Computed values

[transition-state theory on optB88-vdW//r2SCAN+rVV10 (no better than guessing on published processes)] Cu(111) (clean) vs. a-SiO2 (4.1 OH nm⁻²), initial uptake of MoCl5 after the inhibitor trimethoxy(propyl)silane (100 Pa; a full layer wherever it stays), 10 Pa precursor partial pressure (remark: r2SCAN+rVV10 missed its lab check on sticking probabilities; first steps on ideal surfaces, not a film's selectivity; one patch of a glass that a learned potential made; the slab has a lower form; this approach missed its lab check on selectivity; uptake on Cu(111) may be too high; uptake on SiO2 may be too low): log10 of the uptake rate on Cu(111) over that on SiO2 (250 °C) = 21.3, log10 of the uptake rate on Cu(111) over that on SiO2 (400 °C) = 17.6, log10 of the uptake rate on Cu(111) over that on SiO2 (550 °C) = 0.3